compound & symmetry & system & method & remark & result \\
\hline
LaAg2Al3 & P6/mmm & neutral Al-on-Ag antisite, 36-atom cell, from the pure elements & HSE06 & doubtful: it includes the strain energy of another functional's geometry & ΔE$_{f}$ 0.56 eV \\
CdSb$_{2}$Sn & - & (110)-oriented film, ~14 Å thick, outermost Sb replaced by As & r2SCAN & - & ionization potential 4.82 eV \\